[OFR2] silver aluminium diselenide (AgAlSe2) in P3m1, (0001) in-plane biaxial strain of -0.5%: strain energy = 0.483 meV atom⁻¹, average in-plane stress (tensile positive) = -0.648 GPa
[r2SCAN meta-GGA] barium silicide (BaSi2) in P4332, +1% [001] uniaxial strain: strain energy = 0.568 meV atom⁻¹, uniaxial stress (tension positive) = 0.707 GPa
[r²SCAN+D4+SOC] Mg2CuAlSe4 in I-42m, -1.5% biaxial strain in the (100) plane: strain energy = 2.124 meV atom⁻¹, average in-plane stress (tensile positive) = -0.970 GPa
[SCAN] LiO in C2/m, -3.6% uniaxial strain along [010]: strain energy = 3.514 meV atom⁻¹, uniaxial stress (tension positive) = -3.348 GPa
[PET-OMat-S (machine-learned potential)] Rb3TlCl4 in I4/mmm, +3% biaxial strain in the (100) plane: strain energy = 6.757 meV atom⁻¹, average in-plane stress (tensile positive) = 0.888 GPa
[PET-MAD-S 1.6+D3(BJ) (machine-learned potential)] Ba2F6Mg in I4/mmm, (001) in-plane biaxial strain of +0.75%: strain energy = 0.695 meV atom⁻¹, average in-plane stress (tensile positive) = 0.992 GPa
[DFT (PBEsol)] AgC2K in P4/mmm, (110) in-plane biaxial strain of -2.25%: strain energy = 14.47 meV atom⁻¹, average in-plane stress (tensile positive) = -4.671 GPa
[DFT (PBEsol)] Pb4S4SeSn in R-3m, (0001) in-plane biaxial strain of +1%: strain energy = 1.277 meV atom⁻¹, average in-plane stress (tensile positive) = 0.788 GPa
[DFT-LDA] AlPS4 in I-4, +1.5% biaxial strain in the (001) plane: strain energy = 0.599 meV atom⁻¹, average in-plane stress (tensile positive) = 0.306 GPa
[PET-OMAD-S (machine-learned potential)] PdSbSr in P-6m2, uniaxially strained by +3% along [1-100], zero transverse strain: strain energy = 7.823 meV atom⁻¹, uniaxial stress (tension positive) = 3.080 GPa
[PET-OMat-S (machine-learned potential)] cadmium germanium nitride (CdGeN2) in I-42d, (001) in-plane biaxial strain of +0.8%: strain energy = 0.876 meV atom⁻¹, average in-plane stress (tensile positive) = 1.304 GPa
[DFT (PBEsol)] wurtzite zinc telluride, +2.4% biaxial strain parallel to (10-10), zero out-of-plane strain: strain energy = 11.25 meV atom⁻¹, average in-plane stress (tensile positive) = 2.548 GPa